Computed values

compound, case, functional, remark, result
a-GaZnO (Ga:Zn = 5:1), "O atom (bonded to 3 Ga; 3.53 Å from the defect) (the higher in coupling of 2 such) at interstitial H (charge -1; as a hydroxyl; nearest metals Ga at 2.4 Å, Ga at 2.6 Å, Ga at 2.7 Å, Zn at 3.0 Å and Ga at 3.2 Å)", LAK on r2SCAN geometries, such values missed their lab check; a learned potential made the glass; metals trap two of the electrons, quadrupole coupling C_Q of ¹⁷O 6.23 MHz
a-InGaO (In:Ga = 1:1), "O atom (bonded to 2 In and 1 Ga; 2.83 Å from the defect) at an O vacancy holding one H (charge -1; as H on metal; the missing O was bonded to 1 In and 2 Ga; nearest metals Ga at 1.7 Å, In at 2.0 Å, Ga at 3.0 Å, Ga at 3.5 Å and Ga at 3.5 Å)", HSE06 on r2SCAN geometries, "such values missed their lab check; a learned potential made the glass; it may ionize in a larger cell; metals trap two of the electrons, and in HSE06 such forms are almost never as stable as charge +1; includes a lasting rearrangement of the glass", quadrupole coupling C_Q of ¹⁷O 6.04 MHz
amorphous In-Ga-Zn oxide (In:Ga:Zn = 3:2:1), "O atom (bonded to 3 In and 1 Zn; to 3 In and 2 Zn without the defect; 2.22 Å from the defect) at an O vacancy holding one H (charge -1; as H on metal; the missing O was bonded to 2 In, 1 Ga and 1 Zn; nearest metals Ga at 1.9 Å, Zn at 2.1 Å, In at 2.2 Å, In at 2.4 Å and In at 3.6 Å)", LAK on r2SCAN geometries, "such values missed their lab check; a learned potential made the glass; it may ionize in a larger cell; metals trap two of the electrons, and in HSE06 such forms are almost never as stable as charge +1", quadrupole coupling C_Q of ¹⁷O -3.07 MHz
amorphous oxide with a metal composition of In:Ga:Zn = 1:4:1, "O atom (neighbours Ga at 1.89 Å (which has 4 O), Ga at 1.96 Å (4 O), Ga at 1.98 Å (4 O), Zn at 2.19 Å (4 O); 3.83 Å from the defect) at an O vacancy (charge +2; the missing O was bonded to 3 Ga; nearest metals Ga at 2.4 Å, Ga at 2.8 Å, Ga at 2.9 Å, Ga at 3.2 Å and Ga at 3.3 Å)", r2SCAN, such values missed their lab check; a learned potential made the glass; includes a lasting rearrangement of the glass, quadrupole coupling C_Q of ¹⁷O 3.44 MHz; field-gradient asymmetry η 0.34
amorphous oxide with a metal composition of In:Ga:Zn = 2:3:1, "O atom (bonded to 2 In, 1 Ga and 1 Zn; 3.04 Å from the defect) at an O vacancy (charge 0; the missing O was bonded to 1 In and 2 Ga; nearest metals Ga at 1.7 Å, Ga at 1.8 Å, In at 2.6 Å, In at 3.2 Å and Zn at 3.5 Å)", r2SCAN, such values missed their lab check; a learned potential made the glass, quadrupole coupling C_Q of ¹⁷O 3.85 MHz; field-gradient asymmetry η 0.70
a-InGaO (In:Ga = 1:2), "O atom (bonded to 1 In and 2 Ga; 3.14 Å from the defect) at an O vacancy holding one H (charge -1; as H on metal; the missing O was bonded to 3 Ga; nearest metals Ga at 1.9 Å, Ga at 2.2 Å, Ga at 2.5 Å, Ga at 2.5 Å and Ga at 2.9 Å)", r2SCAN, "such values missed their lab check; a learned potential made the glass; metals trap two of the electrons, and in HSE06 such forms are almost never as stable as charge +1; includes a lasting rearrangement of the glass", quadrupole coupling C_Q of ¹⁷O -5.29 MHz; field-gradient asymmetry η 0.43
a-InGaO (In:Ga = 1:5), "O atom (bonded to 2 In and 2 Ga; 4.00 Å from the defect) at an O vacancy holding one H (charge -1; as H on metal; the missing O was bonded to 4 Ga; nearest metals Ga at 1.4 Å, Ga at 1.8 Å, Ga at 2.3 Å, Ga at 2.5 Å and Ga at 3.3 Å)", HSE06 on r2SCAN geometries, "such values missed their lab check; a learned potential made the glass; it may ionize in a larger cell; metals trap two of the electrons, and in HSE06 such forms are almost never as stable as charge +1", quadrupole coupling C_Q of ¹⁷O -1.60 MHz
amorphous In-Ga-Zn oxide (In:Ga:Zn = 1:1:2), "O atom (bonded to 2 Ga and 1 Zn; 2.85 Å from the defect) at interstitial H (charge +1; as a hydroxyl; nearest metals Ga at 2.5 Å, In at 2.6 Å, In at 2.7 Å, Ga at 2.9 Å and Zn at 3.0 Å)", HSE06 on r2SCAN geometries, such values missed their lab check; a learned potential made the glass, quadrupole coupling C_Q of ¹⁷O 4.18 MHz
a-InZnO (In:Zn = 5:1), "O atom (bonded to 2 In and 2 Zn; 2.65 Å from the defect) at two interstitial H from a split H2 (charge 0; as one H on metal and a hydroxyl; the metals nearest to either H are In at 1.8 Å, Zn at 2.3 Å, Zn at 2.4 Å, In at 2.8 Å and In at 2.8 Å)", LAK on r2SCAN geometries, such values missed their lab check; a learned potential made the glass, quadrupole coupling C_Q of ¹⁷O -1.64 MHz
a-InGaO (In:Ga = 3:1), "O atom (bonded to 2 In and 1 Ga; 3.63 Å from the defect) at an O vacancy (charge +2; the missing O was bonded to 3 In and 1 Ga; nearest metals Ga at 2.0 Å, In at 2.3 Å, In at 2.7 Å, In at 2.8 Å and In at 3.1 Å)", r2SCAN, such values missed their lab check; a learned potential made the glass, quadrupole coupling C_Q of ¹⁷O 5.19 MHz; field-gradient asymmetry η 0.28
amorphous Ga-Zn oxide (Ga:Zn = 1:1), "O atom (bonded to 2 Ga and 1 Zn; 3.09 Å from the defect) at interstitial H (charge -1; as H on metal; nearest metals Zn at 1.6 Å, Zn at 1.8 Å, Ga at 3.1 Å, Ga at 3.1 Å and Zn at 3.3 Å)", LAK on r2SCAN geometries, such values missed their lab check; a learned potential made the glass; usually not the lowest form at this charge, quadrupole coupling C_Q of ¹⁷O 4.95 MHz
a-InGaO (In:Ga = 2:1), "O atom (bonded to 1 In and 2 Ga; 3.12 Å from the defect) at an O vacancy (charge 0; the missing O was bonded to 4 In; nearest metals In at 1.8 Å, In at 2.1 Å, In at 2.3 Å, In at 2.7 Å and Ga at 3.7 Å)", LAK on r2SCAN geometries, such values missed their lab check; a learned potential made the glass, quadrupole coupling C_Q of ¹⁷O 5.37 MHz
a-GaZnO (Ga:Zn = 2:1), "O atom (bonded to 2 Ga and 1 Zn at 1.84 to 1.94 Å) (the 2nd highest in coupling of 3 such), no defects, quench #5", HSE06 on r2SCAN geometries, such values missed their lab check; a learned potential made the glass, quadrupole coupling C_Q of ¹⁷O 4.89 MHz
amorphous oxide with a metal composition of In:Ga:Zn = 1:3:6, "O atom (bonded to 1 Ga and 3 Zn; 2.59 Å from the defect) at an O vacancy with one H 2.3 Å away (charge -1; as H on metal; the missing O was bonded to 1 Ga and 3 Zn; the metals nearest to the vacant site are Ga at 1.5 Å, Zn at 1.7 Å, Zn at 1.7 Å, Zn at 2.6 Å and In at 3.4 Å)", r2SCAN, "such values missed their lab check; a learned potential made the glass; metals trap two of the electrons, and in HSE06 such forms are almost never as stable as charge +1", quadrupole coupling C_Q of ¹⁷O -2.53 MHz; field-gradient asymmetry η 0.35
amorphous oxide with a metal composition of In:Ga:Zn = 1:2:1, "O atom (bonded to 2 Ga and 1 Zn at 1.85 to 2.07 Å), no defects, quench #6", r2SCAN, such values missed their lab check; a learned potential made the glass, quadrupole coupling C_Q of ¹⁷O 4.55 MHz; field-gradient asymmetry η 0.30
amorphous InGaZnO4 (a-InGaZnO4), "O atom (bonded to 1 In and 3 Zn; 2.71 Å from the defect) at an O vacancy with one H 2.2 Å away (charge -1; as H on metal; the missing O was bonded to 1 Ga and 2 Zn; the metals nearest to the vacant site are Zn at 1.6 Å, Ga at 1.7 Å, Zn at 1.7 Å, Zn at 2.7 Å and Zn at 3.3 Å)", HSE06 on r2SCAN geometries, "such values missed their lab check; a learned potential made the glass; it may ionize in a larger cell; metals trap two of the electrons, and in HSE06 such forms are almost never as stable as charge +1; the sign means little, as η is near 1", quadrupole coupling C_Q of ¹⁷O -2.09 MHz